BiMn2O5 in Pbam; HSE06+D3; isotropic shear modulus: 79.0 GPa; isotropic Young's modulus: 203 GPa; isotropic Poisson's ratio: 0.283; elastic constant C11: 172 GPa; elastic constant C12: 113 GPa; elastic constant C13: 92.5 GPa